First-principles data

## tetragonal P4mm BaTiO3 (001) grown on a SrO-terminated SrRuO3(001) bottom electrode and capped with an Ir(001) top electrode, in short circuit, thickness 17 cation planes, TiO2 ending, SrRuO3 (cubic perovskite) and Ir (fcc) strained to fit the film, abrupt monodomain, downward polarization
LDA on r2SCAN+rVV10 geometries results
remark: the same calculation in HSE06 missed its lab check; sensitive to spin; a band edge is near the Fermi level in r2SCAN+rVV10, so carriers may spill into the film
n-type SBH (polarization away from the interface): 0.28 eV
electron injection barrier at the electrode to which the polarization points: -0.04 eV
φBp at the interface where P points from the electrode into the film: 1.49 eV
hole barrier height for polarization directed toward the interface: 1.81 eV

## a shorted capacitor of polar (Pca21) Hf0.5Zr0.5O2 (001) between Mo(110) electrodes, 8 cation planes thick, ordered alloy, bcc Mo strained to fit the film, single domain, polarization counted from cubic fluorite, with In in place of all the outermost cations and 1/2 O removed for each outermost cation at its top interface, polarized away from the top interface
HSE06 band edges on the r2SCAN+rVV10 line-up results
remark: this method missed its lab check; an interface reacted
n-type SBH (polarization away from the interface): 3.74 eV
electron injection barrier at the electrode to which the polarization points: 1.83 eV
φBp at the interface where P points from the electrode into the film: 1.90 eV
hole barrier height for polarization directed toward the interface: 3.81 eV

## metal-ferroelectric-metal stack of (001)-oriented P4mm PbZr0.5Ti0.5O3 and Au(001) electrodes at zero bias, 16 cation planes thick, ending in (Zr,Ti)O2 below and PbO above, ordered alloy, fcc Au strained to fit the film, abrupt single-domain model, polarized away from the top interface
r2SCAN+rVV10 results
remark: the same calculation in HSE06 missed its lab check; sensitive to the k-mesh
n-type SBH (polarization away from the interface): 2.37 eV
electron injection barrier at the electrode to which the polarization points: 0.75 eV
φBp at the interface where P points from the electrode into the film: 0.46 eV
hole barrier height for polarization directed toward the interface: 2.08 eV

## shorted metal-ferroelectric-metal structure of Pca2_1 Hf0.5Zr0.5O2(001) with Ti-terminated TiN(111) as top and bottom electrodes, 8 cation planes thick, ordered alloy, rock-salt TiN strained to fit the film, single domain, polarization counted from cubic fluorite, with Si in place of all the outermost cations at its top interface, polarized toward the top interface
HSE06 band edges on the r2SCAN+rVV10 line-up results
remark: this method missed its lab check; an interface reacted
n-type SBH (polarization away from the interface): 1.27 eV
electron injection barrier at the electrode to which the polarization points: 0.82 eV
φBp at the interface where P points from the electrode into the film: 4.48 eV
hole barrier height for polarization directed toward the interface: 4.92 eV

## a shorted capacitor of wurtzite Ga0.67Sc0.33N (0001) between Ti-ended TiC(111) electrodes, 8 cation planes thick, ordered alloy with zigzag chains of the rarer cation, rock-salt TiC strained to fit the film, single domain
PBEsol on r2SCAN+rVV10 geometries results
remark: the same calculation in HSE06 missed its lab check; the electrode is strained by up to 6.3%; an interface reacted; rough, as the potential in the film isn't linear
n-type SBH (polarization away from the interface): 0.97 eV
electron injection barrier at the electrode to which the polarization points: 0.53 eV
φBp at the interface where P points from the electrode into the film: 2.03 eV
hole barrier height for polarization directed toward the interface: 2.48 eV